{"formula": "CuAu-type InGaAs2", "case": "pair made of an As monovacancy and Ga-site Si (V_As–Si_Ga), (001) layers occupied alternately by In and Ga (in practice a mostly random solid solution), charge q = 0", "xc": "DFT (r2SCAN)", "remark": "the vacancy's electrons may be shared out unevenly", "average net Bader charge of 2 arsenic atoms at a distance of 4.3 Å from the defect centre [e]": -0.69, "average net Bader charge of 3 indium atoms at a distance of 4.3 Å from the defect centre [e]": 0.70, "Bader charge of one Ga atom 5.3 Å from the defect center [e]": 0.67, "Bader charge of one As atom 5.3 Å from the defect center [e]": -0.69, "Bader charge of one Ga atom 6.0 Å from the defect center [e]": 0.67}
{"formula": "clean (110) surface of GaAs", "case": "surface As atom (bonded to 3 Ga, and to B of the adsorbate; 0.2 Å below the adsorbate-free surface's top heavy atom) beside intact adsorbed BF3, 0.74 nm⁻² coverage", "xc": "r2SCAN on r2SCAN+rVV10 geometries", "Bader atomic charge q(As) in the electronic ground state [e]": -0.68, "Bader charge on core-ionised As, counting the hole's positive charge [e]": -0.74}
{"formula": "bare Ge(100) slab with p(2×2) dimer buckling", "case": "As atom (bonded to 3 H, and to Ge of the surface) of intact adsorbed AsH3, 0.78 nm⁻² coverage", "xc": "r2SCAN on r2SCAN+rVV10 geometries", "remark": "at best metastable, as a reacted form is lower", "Bader atomic charge q(As) in the electronic ground state [e]": 0.71, "Bader charge on core-ionised As, counting the hole's positive charge [e]": 0.41, "increase in the adsorbate's Bader electron population with the core hole (an overestimate of the charge transfer)": 0.50}
{"formula": "clean (110) surface of InAs", "case": "surface As atom (bonded to H and 3 In; 0.4 Å below the adsorbate-free surface's top heavy atom) beside the adsorbed product of the step NH3 → NH2* + H* (NH3 dissociates at a bond to H), 0.64 nm⁻² coverage", "xc": "r2SCAN on r2SCAN+rVV10 geometries", "remark": "the product may have lower forms", "Bader atomic charge q(As) in the electronic ground state [e]": -0.34, "Bader charge on core-ionised As, counting the hole's positive charge [e]": -0.39}